First-principles data

KNaZnO$_2$ in C2/c, no. 15; r2SCAN+D4; heat of formation -1.54 eV per atom
MnFeCo$_4$Ni$_4$ in Pmm2, no. 25; DFT-HSE06 (remark: doubtful: it relaxed to a cell whose proportions differ from the given one's by over 8%); heat of formation -0.08 eV per atom
Ca$_2$SiTeSe$_3$ in Amm2, no. 38; DFT-HSE06 (remark: doubtful: it includes the strain energy of another functional's geometry); heat of formation -1.20 eV per atom
Y$_2$PdGa in Fm$\bar{3}$m, no. 225; rMS-RPBEl (remark: doubtful: it includes the strain energy of another functional's geometry); heat of formation -0.75 eV per atom